DFT results

| Compound | Symmetry | Functional | Unit-cell edge length a [Å] | Lattice parameter c [Å] | Crystallographic density D_x [g/cm^3] | Mean nearest-neighbour (NN) spacing [Å] | Minimum interatomic distance [Å] |
|---|---|---|---|---|---|---|---|
| AgPt2Sc4 | R-3m | DFT-PBEsol | 4.623 | 22.18 | 8.226 | 2.755 | 2.717 |